Simulation summary

When the point defect Pt_{Pd} in Ba8Pd3Cu [R-3m, rhombohedral] (1/6 substitution) is calculated with PET-MAD-S 1.6 (machine-learned potential), the ΔE_sub is -0.91 eV. We ran PET-OMAD-S (machine-learned potential) on Zn substituting for Nb in Nb3In [Pm-3n] (1 in 24) and found that its ΔE_sub is 0.10 eV.